Computed values

crystal  case  functional  remark  ⁷³Ge Fermi contact hyperfine interaction [MHz]  ⁷³Ge anisotropic hf coupling A_aniso (A∥ = A_iso + 2A_aniso) [MHz]
α-Ge  substitutional silver, at the measured lattice, charge -2, spin 1/2, about Cs symmetry, nucleus: Ge with 4 Ge at 2.45 to 2.46 Å, 4.01 Å from the atom with the most spin, mean of 2 alike  DD-PBE0 on HSE06 geometries  probably depends on the cell's size; sensitive to the k-mesh; the isotropic part lacks core polarization  -8.94  -1.88